With HSE06 (partly with r2SCAN force constants) + T-matrix and Boltzmann transport, we obtain for W on the Al site in 2H-AlN (1E20 defects/cc, defect charge +3, free-carrier scattering off) (remark: the same calculation in r2SCAN missed its lab check on dopants that give free carriers; the defect's scattering is probably a little low) a lattice thermal conductivity perpendicular to the c axis at 300 K of 86.3 W/(m·K) and a κ_ph(300 K) along c of 88.2 W/(m·K).